Calculations on a (11-20)-oriented surface of NaGeBiTe3 (P3m1) (d_slab = 4.3 Å) with HISS yield a computed band gap of 2.03 eV.
Calculations on a (110)-oriented surface of ScZrRuIr (F-43m) (d_slab = 11.4 Å) with HSE06 hybrid DFT yield a computed band gap of 0.00 eV.